1. amorphous indium magnesium oxide (In:Mg = 5:1 in atomic ratio) with interstitial hydrogen, Fermi level at the conduction band minimum, against ½H2: HSE06 (relaxed in HSE06) (remark: a learned potential made the glass; not checked against measurements) σ(E_f) at the most stable site across samples, q = +1 0.18 eV, sample-to-sample spread (1σ) in the formation energy at the most stable site for charge -1, taking only the hydride form for charge -1 0.13 eV
2. V_O in amorphous In-Zn-O (In:Zn = 1:3 at. ratio), Fermi level at the conduction band minimum, against ½O2: HISS (remark: a learned potential made the glass; not checked against measurements) σ(E_f) at the most stable site across samples, q = +2 0.37 eV
3. interstitial H in amorphous In-Sn-Zn oxide (In:Sn:Zn = 3:1:2), Fermi level at the conduction band minimum, against ½H2: DD-PBE0 (remark: a learned potential made the glass; not checked against measurements) σ(E_f) at the most stable site across samples, q = +1 0.10 eV, sample-to-sample spread (1σ) in the formation energy at the most stable site for charge -1, taking only the hydride form for charge -1 0.09 eV
4. H interstitial in amorphous In-Ga-Mg-O (In:Ga:Mg = 1:1:1), Fermi level at the conduction band minimum, against ½H2: r²SCAN (remark: a learned potential made the glass; not checked against measurements) σ(E_f) at the most stable site across samples, q = +1 0.22 eV, sample-to-sample spread (1σ) in the formation energy at the most stable site for charge -1, taking only the hydride form for charge -1 0.05 eV